Simulation summary

clean NiAl(110) slab, O atom (in CO; bonded to C) of reacted W(CO)6 (split into C5O5W (on Al and Ni) and CO (on Ni)), at a coverage of 1.08/nm² / r2SCAN ΔSCF on r2SCAN+rVV10 geometries (remark: its lab check passed, but had no case like this; other products may be lower) / O 1s core-level binding energy (CLBE, Fermi-level reference, aligned to one measured peak): 532.33 eV
OH-terminated amorphous Al₂O₃ (7.2 OH nm⁻²), surface O atom (bonded to 3 Al; 3.3 Å below the adsorbate-free surface's top heavy atom) beside intact adsorbed CF2, at a coverage of 0.90/nm² / HSE06 ΔSCF on r2SCAN+rVV10 geometries (remark: its lab check passed, but had no case like this; one small patch, and a learned potential made the glass; the surface is metastable, as it has a lower form; at best metastable, as a reacted form is lower; a bond of the surface opens) / E_B(O 1s) (adsorbate-free surface E_vac = 0, calibrated to one experimental line): 536.92 eV / O 1s binding energy shift relative to the substrate peak: 0.93 eV
OH-terminated amorphous InGaZnO₄ (6.9 OH nm⁻²), surface O atom (bonded to H and 2 Zn, and to Mg of the adsorbate; 0.3 Å below the adsorbate-free surface's top heavy atom; one of 2 alike) beside intact adsorbed MgCp2, at a coverage of 0.86/nm² / HSE06 ΔSCF on r2SCAN+rVV10 geometries (remark: its lab check passed, but had no case like this; one small patch, and a learned potential made the glass; the surface is metastable, as it has a lower form; partly dissociated, with a bond stretched by over 18%; a bond of the surface opens) / E_B(O 1s) (adsorbate-free surface E_vac = 0, calibrated to one experimental line): 536.37 eV / O 1s binding energy shift relative to the substrate peak: 1.84 eV
amorphous SiO2 with 2.1 OSiMe3 and 2.1 OH per nm², surface O atom (bonded to 2 Si; 4.9 Å below the surface's top heavy atom; one of 17 alike) / PBEsol ΔSCF on r2SCAN+rVV10 geometries (remark: its lab check passed, but had no case like this; one small patch, and a learned potential made the glass; the surface is metastable, as it has a lower form) / O 1s core-electron binding energy (CEBE) relative to vacuum after calibration to a single measured line: 537.45 eV / O 1s binding energy shift relative to the substrate peak: -0.09 eV
fluorinated wurtzite ZnO(10-10), with 11.9 F per nm², surface O atom (bonded to 3 Zn; 1.8 Å below the surface's top heavy atom; one of 4 alike) / HSE06 ΔSCF on r2SCAN+rVV10 geometries (remark: its lab check passed, but had no case like this; the surface is metastable, as it has a lower form) / O 1s core-electron binding energy (CEBE) relative to vacuum after calibration to a single measured line: 536.55 eV / O 1s binding energy shift relative to the substrate peak: -0.70 eV
OH-terminated m-HfO₂(1̄11) (terminal OH: 2.3 nm⁻², bridging OH: 2.3 nm⁻²), surface O atom (bonded to Hf, and to Hf of the adsorbate; accepting an H bond from O; level with the adsorbate-free surface's top heavy atom) beside the adsorbed product of the step O-H* + Hf(OiPr)4 → O-Hf(OiPr)3* + iPrOH, at a coverage of 0.76/nm² / r2SCAN ΔSCF on r2SCAN+rVV10 geometries (remark: its lab check passed, but had no case like this; the product may have lower forms) / E_B(O 1s) (adsorbate-free surface E_vac = 0, calibrated to one experimental line): 534.95 eV / O 1s binding energy shift relative to the substrate peak: -0.25 eV / initial-state part of BE(O 1s) − BE(substrate O 1s): -0.32 eV / final-state component of the O 1s CLS (referenced to the substrate line): 0.07 eV
4H-SiC(0001), with one OH on each top Si atom, O atom (bonded to O of the surface; accepting 2 H bonds from O) of adsorbed atomic O, coverage 1.02 per nm² / HSE06 ΔSCF on r2SCAN+rVV10 geometries (remark: an idealized termination; at best metastable, as a reacted form is lower; less sure, as electrons probably drifted into a level that the hole pulls down) / E_B(O 1s) (adsorbate-free surface E_vac = 0, calibrated to one experimental line): 536.56 eV
uncovered (111) face of rhodium, O atom (bonded to C, and to Rh of the surface) of intact adsorbed HCOOH, at a coverage of 1.01/nm² / PBEsol ΔSCF on r2SCAN+rVV10 geometries (remark: at best metastable, as a reacted form is lower) / O 1s core-level binding energy (CLBE, Fermi-level reference, aligned to one measured peak): 532.23 eV
Mo(110) surface with a 1/2 ML (2×1) oxygen overlayer in threefold sites, O atom (bonded to H and C, and to 2 Mo of the surface) of intact adsorbed hexafluoroacetylacetone (enol), at a coverage of 0.89/nm² / PBEsol ΔSCF on r2SCAN+rVV10 geometries (remark: its lab check passed, but had no case like this; at best metastable, as a reacted form is lower) / O 1s core-level binding energy (CLBE, Fermi-level reference, aligned to one measured peak): 533.83 eV
O-precovered Ru(0001) (0.25 ML, hcp sites, 2×2), O atom (bonded to C, and to Ru of the surface) of intact adsorbed benzaldehyde, at a coverage of 0.99/nm² / RPBE ΔSCF on r2SCAN+rVV10 geometries (remark: its lab check passed, but had no case like this; a bond of the surface opens) / O 1s core-level binding energy (CLBE, Fermi-level reference, aligned to one measured peak): 530.37 eV
amorphous HfO₂/amorphous SiO₂ stack sandwiched between TiN(001) electrodes with 1.7 additional oxygen atoms/nm², mean line of the regular O atoms 3 to 5.5 Å from the metal in the amorphous HfO2 in a stack / r2SCAN ΔSCF (remark: one small model of the interface; the oxide's binding energies are probably too high) / O 1s core-electron binding energy (CEBE) from the Fermi level, with one-line calibration to experiment: 531.36 eV
bare monoclinic ZrO2(-111), surface O atom (bonded to 3 Zr, and to Hf of the adsorbate; 0.4 Å below the adsorbate-free surface's top heavy atom) beside intact adsorbed HfCl4, coverage 0.75 per nm² / HSE06 ΔSCF on r2SCAN+rVV10 geometries (remark: its lab check passed, but had no case like this; partly dissociated, with a bond stretched by over 18%) / E_B(O 1s) (adsorbate-free surface E_vac = 0, calibrated to one experimental line): 535.43 eV / O 1s binding energy shift relative to the substrate peak: 0.25 eV
metal-insulator-metal structure with W(110) electrodes and an amorphous Al₂O₃ dielectric, O atom (bonded to 1 Al at 1.82 Å and 3 W at 2.19 to 2.28 Å; 1.5 Å outside the electrode's outer plane) in a stack / LAK ΔSCF on r2SCAN geometries (remark: atoms' shifts narrowly missed their lab check; one small model of the interface; the stack has a lower, rebuilt form; the oxide's binding energies are probably too high) / O 1s core-electron binding energy (CEBE) from the Fermi level, with one-line calibration to experiment: 531.36 eV
gaseous tetrakis(tert-butoxo)hafnium (Hf(OtBu)4), O atom (bonded to C and Hf; one of 4 alike), in the isolated-molecule limit / RPBE ΔSCF on r2SCAN+rVV10 geometries (remark: its lab check passed, but lacked some of these elements) / O 1s core-electron binding energy (CEBE) relative to vacuum after calibration to a single measured line: 536.08 eV / ΔBE(O 1s) vs. gas-phase H₂O (reference O bonded to 2 H): -3.82 eV
metal-insulator-metal structure with Ru(0001) electrodes and an amorphous Al₂O₃ dielectric, O atom (bonded to 1 Al at 1.72 Å and 1 Ru at 1.95 Å with an angle of 116°; 1.9 Å into the amorphous Al2O3 from the electrode's outer plane) in a stack / PBEsol ΔSCF on r2SCAN geometries (remark: atoms' shifts narrowly missed their lab check; one small model of the interface; the stack has a lower, rebuilt form; the oxide's binding energies are probably too high) / O 1s core-electron binding energy (CEBE) from the Fermi level, with one-line calibration to experiment: 529.41 eV
bare GaAs(110), O atom (bonded to H and C) of intact adsorbed acetic acid, coverage 0.74 per nm² / HSE06 ΔSCF on r2SCAN+rVV10 geometries (remark: its lab check passed, but had no case like this; less sure, as electrons probably drifted into a level that the hole pulls down) / E_B(O 1s) (adsorbate-free surface E_vac = 0, calibrated to one experimental line): 539.01 eV